Calculated properties

Task: estimate the r²SCAN+rVV10 result for a Cl atom (bonded to La of the surface; accepting 4 H bonds from O; one of 2 alike) of reacted SiH2Cl2 (split into SiH2 (on O) and 2 × Cl (on La)) on hydroxylated hexagonal La$_{2}$O$_{3}$(0001) (10.0 OH/nm²) (areal coverage of 0.83 per square nanometer) (remark: one of several forms of this termination; the surface is metastable, as it has a lower form; other products may be lower).
Answer: length of the Cl-La bond to the substrate 3.12 Å, shortest H···acceptor distance among hydrogen bonds accepted from O 1.90 Å and height relative to the topmost heavy atom of the surface before adsorption 1.4 Å